DFT results

* Zr8Sn4CN3 (P-3m1): r²SCAN D_calc 7.47 g/cm3, formation energy with respect to competing phases 43 meV atom⁻¹, E_coh per atom 6.17 eV per atom, N(E_F) 0.38 per eV per atom
* 4H-ZnS: r²SCAN optical dielectric constant calculated with r2SCAN 5.41 [measured: ZnS (phase not stated): electronic permittivity = 5.07 (square of refractive index, labelled sodium D line)]